Computed values

Within r2SCAN, CdMgSi2As4 (space group I-4) is found to have an electron effective mass m* of 0.19 mₑ. RhLi4O4 (space group I4/m) was studied in r2SCAN (remark: doubtful), where its electron effective mass m* equals 3.70 mₑ. B5AlN4P2 (space group R3) (+1% biaxial strain in the (0001) plane) was studied in TASK (remark: doubtful), where its electron effective mass m* equals 0.68 mₑ. C22H24S4 (space group P-1) was studied in r²SCAN+D3(BJ) (remark: doubtful), where its electron effective mass m* equals 7.24 mₑ. Al2CS (space group I-42d) was studied in TASK, where its electron effective mass m* equals 0.31 mₑ. Within r2SCAN, Na2GeSSe2 (space group Cmc21) is found to have an electron effective mass m* of 0.44 mₑ. PtPbO3 (space group Cmcm) was studied in r2SCAN, where its electron effective mass m* equals 0.97 mₑ. AlAgSiTe4 (space group I-4) (uniaxially strained by +2.4% along [001], zero transverse strain) was studied in r2SCAN, where its electron effective mass m* equals 0.54 mₑ. AgY5Se8 (space group I-4) was studied in vdW-DF2, where its electron effective mass m* equals 1.11 mₑ. Within r²SCAN+D4, C18H10Cl2O2S2 (space group P-1) (at 1.5 GPa) (remark: doubtful) is found to have an electron effective mass m* of 4.90 mₑ. Pb2Mg2S3Se (space group Cmm2) was studied in PBEsol, where its electron effective mass m* equals 0.46 mₑ. Within PBEsol, Pt3Rb2S4 (space group Fmmm) ((001)-plane biaxial strain: -3%) (remark: doubtful) is found to have an electron effective mass m* of 0.82 mₑ. Within r2SCAN, Be3MgSe4 (space group P-43m) ((001)-plane biaxial strain: -3%) is found to have an electron effective mass m* of 0.41 mₑ. Within PBEsol+D3, chalcopyrite copper gallium disulfide is found to have an electron effective mass m* of 0.12 mₑ. Experiment gives it an electron mass of 0.13 m_e (phase-shift-difference). GaBN2 (space group P-6m2) (at 4 GPa) was studied in HSE06+D3, where its electron effective mass m* equals 0.51 mₑ. Within r2SCAN, MgGeS3 (space group Pnma) is found to have an electron effective mass m* of 0.48 mₑ. PbSb2O6 (lead metaantimonate) (space group P-31m) was studied in PBEsol, where its electron effective mass m* equals 0.40 mₑ. vacancy-ordered double perovskite Rb2PtCl6 (space group Fm-3m) (+0.5% biaxial strain in the (001) plane) was studied in vdW-DF2 (remark: doubtful), where its electron effective mass m* equals 0.69 mₑ. Within SCAN, KPH (space group P1) is found to have an electron effective mass m* of 0.51 mₑ. PtLaSbO6 (space group P312) was studied in r2SCAN (remark: doubtful), where its electron effective mass m* equals 2.79 mₑ. Within SCAN, AlSc2YN4 (space group C2/m) (ε_biax = +2% in the (010) plane, all other strains zero) is found to have an electron effective mass m* of 0.34 mₑ. KB2BiO6 (space group R-3) was studied in LDA, where its electron effective mass m* equals 1.00 mₑ. HfAlScMgO6 (space group R3) (with the lattice vectors of MgAlGaHfO6) was studied in PBEsol, where its electron effective mass m* equals 1.75 mₑ. GeC (germanium carbide) (space group P3m1) (at 4 GPa) was studied in GFN1-xTB (tight binding), where its electron effective mass m* equals 0.38 mₑ. Within BEEF-vdW, tetradymite-type Bi2Se2Te is found to have an electron effective mass m* of 0.14 mₑ. SO2 (sulphur dioxide) (space group Aea2) (at 0.5 GPa) was studied in r2SCAN, where its electron effective mass m* equals 2.65 mₑ. C5RuSe5 (space group C2/c) was studied in rVV10, where its electron effective mass m* equals 2.92 mₑ. Within HSE06+D3(BJ), C4H3BrN2 (space group P21/c) (at 1 GPa) is found to have an electron effective mass m* of 4.83 mₑ. Within HSE06, CdGa4P4Se (space group Cm) is found to have an electron effective mass m* of 0.14 mₑ. ordered In0.2Sc0.8N (space group I4/m) ((001)-plane biaxial strain: -1.5%) was studied in optB88-vdW, where its electron effective mass m* equals 0.52 mₑ. GaScYN3 (space group Imm2) was studied in LDA, where its electron effective mass m* equals 0.35 mₑ. Within GLLB-SC, BaSrZnP2 (space group Cmc21) is found to have an electron effective mass m* of 0.35 mₑ.